Calculated properties

Calculations on a surface Zr atom (bonded to 6 O, and to O of the adsorbate; 1.3 Å below the adsorbate-free surface's top heavy atom) beside intact adsorbed MeOH on clean monoclinic ZrO₂(1̄11) surface (surface concentration Γ = 0.75 nm⁻²) with HSE06 ΔSCF on r²SCAN+rVV10 geometries (remark: its lab check passed, but had no case like this; its calibration, in a metal, may not carry over; less sure for a transition metal in a compound) yield a core-level Zr 3d5/2 binding energy (from the vacuum level of the adsorbate-free surface, calibrated to one measured line) of 186.84 eV.
With PBEsol ΔSCF on r²SCAN+rVV10 geometries, we obtain for a Zr atom (bonded to 4 F, and to 2 O of the surface) of intact adsorbed ZrF4 on hydroxylated α-cristobalite SiO₂(101) (single silanols, 4.9 OH/nm²) (surface concentration Γ = 0.61 nm⁻²) (remark: its lab check passed, but had no case like this; its calibration, in a metal, may not carry over; less sure for a transition metal in a compound) a core-level Zr 3d5/2 binding energy (from the vacuum level of the adsorbate-free surface, calibrated to one measured line) of 188.83 eV.
With HSE06 ΔSCF on r²SCAN+rVV10 geometries, we obtain for a Zr atom (in C9H17N2Zr; bonded to 2 N and 5 C, and to O of the surface) of reacted ZrCp(NMe2)3 (split into C9H17N2Zr (on O and Zn) and C2H6N (on Ga)) on bare a-InGaZnO₄ surface (surface concentration Γ = 0.86 nm⁻²) (remark: its lab check passed, but had no case like this; one small patch, and a learned potential made the glass; its calibration, in a metal, may not carry over; other products may be lower; less sure, as electrons probably drifted into a level that the hole pulls down; less sure for a transition metal in a compound) a core-level Zr 3d5/2 binding energy (from the vacuum level of the adsorbate-free surface, calibrated to one measured line) of 187.58 eV.
Calculations on a Zr atom (bonded to 3 N and 5 C, and to Si of the surface) of intact adsorbed ZrCp(NMe2)3 on adsorbate-free Si(100) with buckled Si-Si dimers in a p(2×2) arrangement (surface concentration Γ = 0.85 nm⁻²) with r²SCAN ΔSCF on r²SCAN+rVV10 geometries (remark: its lab check passed, but had no case like this; partly dissociated, with a bond stretched by over 18%; its calibration, in a metal, may not carry over; less sure, as electrons probably drifted into a level that the hole pulls down; less sure for a transition metal in a compound) yield a core-level Zr 3d5/2 binding energy (from the vacuum level of the adsorbate-free surface, calibrated to one measured line) of 186.32 eV.
With RPBE ΔSCF on r²SCAN+rVV10 geometries, we obtain for a Zr atom (bonded to 4 Cl, and to 2 Ir of the surface) of intact adsorbed ZrCl4 on clean Ir(111) surface (surface concentration Γ = 0.98 nm⁻²) (remark: its lab check passed, but had no case like this; its calibration, in a metal, may not carry over; less sure for a transition metal in a compound) a core-level Zr 3d5/2 binding energy (from the Fermi level, calibrated to one measured line) of 180.31 eV.
Calculations on a Zr atom (in C6H18N3Zr; bonded to 3 N, and to 2 N of the surface) of the adsorbed product of the step N-H* + Zr(NMe2)4 → N-Zr(NMe2)3* + HNMe2 on NH₂/NH-terminated β-Si₃N₄(0001) with 6.0 NH₂ nm⁻² and 6.0 NH nm⁻² (surface concentration Γ = 0.67 nm⁻²) with PBEsol ΔSCF on r²SCAN+rVV10 geometries (remark: its lab check passed, but had no case like this; its calibration, in a metal, may not carry over; the product may have lower forms; less sure for a transition metal in a compound) yield a core-level Zr 3d5/2 binding energy (from the vacuum level of the adsorbate-free surface, calibrated to one measured line) of 183.86 eV.
Calculations on a Zr atom (bonded to 4 N, and to O of the surface) of intact adsorbed Zr(NEtMe)4 on bare, unpassivated (100) MgO (surface concentration Γ = 0.71 nm⁻²) with r²SCAN ΔSCF on r²SCAN+rVV10 geometries (remark: its lab check passed, but had no case like this; its calibration, in a metal, may not carry over; less sure for a transition metal in a compound) yield a core-level Zr 3d5/2 binding energy (from the vacuum level of the adsorbate-free surface, calibrated to one measured line) of 185.18 eV.
With HSE06 ΔSCF on r²SCAN+rVV10 geometries, we obtain for a Zr atom (bonded to 4 I, and to 3 O of the surface) of intact adsorbed ZrI4 on hydroxyl-terminated α-Al₂O₃(0001) at a bridging OH coverage of 15.3 nm⁻² (surface concentration Γ = 0.73 nm⁻²) (remark: its lab check passed, but had no case like this; its calibration, in a metal, may not carry over; less sure for a transition metal in a compound) a core-level Zr 3d5/2 binding energy (from the vacuum level of the adsorbate-free surface, calibrated to one measured line) of 186.12 eV.
Calculations on a Zr atom (bonded to 12 C) of gaseous bis(cyclopentadienyl)dimethylzirconium (ZrCp2Me2) (isolated molecule) with RPBE ΔSCF on r²SCAN+rVV10 geometries (remark: its lab check passed, but lacked some of these elements; its calibration, in a metal, may not carry over; less sure for a transition metal in a compound) yield a core-level Zr 3d5/2 binding energy (from the vacuum level, calibrated to one measured line) of 185.64 eV.
With RPBE ΔSCF on r²SCAN+rVV10 geometries, we obtain for a Zr atom (bonded to 3 N and 5 C) of intact adsorbed ZrCp(NMe2)3 on clean Si-Co-Si trilayer-terminated CoSi₂(111) (surface concentration Γ = 0.91 nm⁻²) (remark: its lab check passed, but had no case like this; its calibration, in a metal, may not carry over; less sure for a transition metal in a compound) a core-level Zr 3d5/2 binding energy (from the Fermi level, calibrated to one measured line) of 180.92 eV.
With r²SCAN ΔSCF on r²SCAN+rVV10 geometries, we obtain for a Zr atom (bonded to 4 N, and to O and Ru of the surface) of intact adsorbed Zr(NMe2)4 on O(2×2)/Ru(0001) surface with hcp-site O at 1/4 ML coverage (surface concentration Γ = 0.99 nm⁻²) (remark: its lab check passed, but had no case like this; its calibration, in a metal, may not carry over; less sure for a transition metal in a compound) a core-level Zr 3d5/2 binding energy (from the Fermi level, calibrated to one measured line) of 180.22 eV.